Calculated properties

The band of the Mo-O stretch of O bonded to Mo and Si (mixed with the Si-O stretch of O bonded to Mo and Si; one mode per cell) at the reacting site before the step O-MoCl4* + AlEt3 → O-MoEtCl3* + AlEt2Cl (earlier: MoCl5 binds at O-H and loses Cl as HCl) on α-cristobalite SiO2(101) surface with 4.9 single silanol groups per nm² (1.6 nm² supercell) was studied in r²SCAN+rVV10, where its mean length of the stretching bonds equals 1.791 Å, its Cartesian force constant between the bond's two atoms (along the bond) equals 28.7 eV/Å² and its share of the named motion in the band equals 54 %.